## bare AlN(10-10), surface Al atom (bonded to 3 N, and to O of the adsorbate; level with the adsorbate-free surface's top heavy atom; Al-N 1.87 to 1.90 Å, Al-adsorbate O 1.88 Å; one of 3 alike) beside intact adsorbed W(CO)6, coverage 1.08 per nm²
r2SCAN on r2SCAN+rVV10 geometries results
remark: at best metastable, as a reacted form is lower; a bond of the surface opens
Bader atomic charge q(Al) in the electronic ground state: 2.43 e
Al Bader charge (core-hole state, incl. hole charge): 2.71 e
range (max − min) of Al 2p3/2 shifts over like atoms in the initial-state approximation: 0.64 eV